Computed values

Compound, Symmetry, Case, Method, Result
CO2 (carbon dioxide), P4_2/mnm, 1 GPa, PBEsol+D3(BJ), calculated energy gap 6.48 eV
Pt7Ir2, P-31m, -, SevenNet-0 (machine-learned potential), Voigt–Reuss–Hill shear modulus 47.59 GPa; polycrystalline Young's modulus (Hill) 134.5 GPa; second-order elastic constant C11 340.6 GPa; second-order elastic constant C12 222.6 GPa; second-order elastic constant C13 210.5 GPa; second-order elastic constant C33 351.4 GPa
Pt2NiAl3, P-4m2, -, PBEsol+DMFT, highest long-lived on-site d-electron moment in the paramagnetic (PM) phase 0.162 μB; highest instantaneous on-site magnetic moment of the d electrons 1.039 μB; effective mass enhancement 1.311
Ir8Mg, I4/mmm, -, GFN1-xTB (tight binding), volume 15.5 Å³/atom